With MACE-MPA-0 (machine-learned potential), we obtain for orthorhombic lithium metagermanate (Li2GeO3) (space group Imm2, orthorhombic) a Hill shear modulus of 39.12 GPa, an aggregate Young's modulus Y (VRH) of 99.77 GPa, an isotropic Poisson ratio (VRH) of 0.275, a longitudinal sound velocity vl (polycrystalline) of 6.141 km/s, a polycrystalline shear wave velocity of 3.420 km/s and a Debye temperature from elastic constants of 507.8 K. Calculations on UBi2 (space group P4/nmm) with MACE-MPA-0 (machine-learned potential) (remark: not the ground state) yield a Hill shear modulus of 29.34 GPa, an aggregate Young's modulus Y (VRH) of 76.28 GPa, an elastic modulus C11 of 102.1 GPa, an elastic modulus C12 of 70.35 GPa, an elastic modulus C13 of 29.14 GPa and an elastic modulus C33 of 113.2 GPa. Calculations on NbTa3B4 (space group Pmm2) with MACE-MPA-0 (machine-learned potential) yield a Hill shear modulus of 211.1 GPa, an aggregate Young's modulus Y (VRH) of 525.9 GPa, an isotropic Poisson ratio (VRH) of 0.246, a longitudinal sound velocity vl (polycrystalline) of 7.118 km/s, a polycrystalline shear wave velocity of 4.133 km/s and a Debye temperature from elastic constants of 606.6 K. With r²SCAN, we obtain for hexagonal SrLiAs (space group P63/mmc, hexagonal) a Hill shear modulus of 36.32 GPa, an aggregate Young's modulus Y (VRH) of 85.10 GPa, an elastic modulus C11 of 100.5 GPa, an elastic modulus C12 of 18.11 GPa and an elastic modulus C13 of 21.77 GPa. Calculations on trigonal Al3CoNi (space group P3m1, trigonal) with EAM (force field) yield a Hill shear modulus of 18.31 GPa, an aggregate Young's modulus Y (VRH) of 51.35 GPa, an elastic modulus C11 of 113.3 GPa, an elastic modulus C12 of 91.99 GPa, an elastic modulus C13 of 61.78 GPa and an elastic modulus C33 of 129.2 GPa. Calculations on monoclinic Ta2Ru3CrN6 (space group C2/m, monoclinic) with PET-OMat-S (machine-learned potential) yield a Hill shear modulus of 108.1 GPa, an aggregate Young's modulus Y (VRH) of 283.7 GPa, an isotropic Poisson ratio (VRH) of 0.312, a longitudinal sound velocity vl (polycrystalline) of 5.979 km/s, a polycrystalline shear wave velocity of 3.126 km/s and a Debye temperature from elastic constants of 482.9 K. With GGA-PBEsol, we obtain for rhombohedral ordered Sn0.75Ge0.25Se (space group R3m, rhombohedral) a Hill shear modulus of 24.64 GPa, an aggregate Young's modulus Y (VRH) of 62.90 GPa, an elastic modulus C11 of 81.83 GPa, an elastic modulus C12 of 24.32 GPa, an elastic modulus C13 of 37.95 GPa and an elastic modulus C33 of 59.03 GPa. Calculations on orthorhombic Ta3Ni5 (space group Cmmm, orthorhombic) with PET-OMat-S (machine-learned potential) yield a Hill shear modulus of 64.59 GPa, an aggregate Young's modulus Y (VRH) of 175.2 GPa, an isotropic Poisson ratio (VRH) of 0.357, a longitudinal sound velocity vl (polycrystalline) of 4.736 km/s, a polycrystalline shear wave velocity of 2.236 km/s and a Debye temperature from elastic constants of 315.1 K. Calculations on Mg3GeO (space group Pm-3m) with MACE-MPA-0 (machine-learned potential) yield a Hill shear modulus of 46.46 GPa, an aggregate Young's modulus Y (VRH) of 116.6 GPa, an elastic modulus C11 of 135.4 GPa, an elastic modulus C12 of 51.20 GPa, an elastic modulus C44 of 49.61 GPa and an isotropic Poisson ratio (VRH) of 0.255. With MACE-MPA-0 (machine-learned potential), we obtain for Fe5Pt4Ni (space group Pmmm) a Hill shear modulus of 78.90 GPa, an aggregate Young's modulus Y (VRH) of 208.5 GPa, an isotropic Poisson ratio (VRH) of 0.322, a longitudinal sound velocity vl (polycrystalline) of 4.688 km/s, a polycrystalline shear wave velocity of 2.404 km/s and a Debye temperature from elastic constants of 335.8 K. Calculations on monoclinic Zn4Pd6SnPb (space group C2/m, monoclinic) with PET-OMat-S (machine-learned potential) yield a Hill shear modulus of 19.80 GPa, an aggregate Young's modulus Y (VRH) of 56.05 GPa, an isotropic Poisson ratio (VRH) of 0.415, a longitudinal sound velocity vl (polycrystalline) of 3.626 km/s, a polycrystalline shear wave velocity of 1.380 km/s and a Debye temperature from elastic constants of 183.8 K. With MACE-MPA-0 (machine-learned potential), we obtain for trigonal CoNi2Cu2 (space group P-3m1, trigonal) a Hill shear modulus of 78.02 GPa, an aggregate Young's modulus Y (VRH) of 204.3 GPa, an elastic modulus C11 of 305.1 GPa, an elastic modulus C12 of 139.3 GPa, an elastic modulus C13 of 100.3 GPa and an elastic modulus C33 of 318.0 GPa.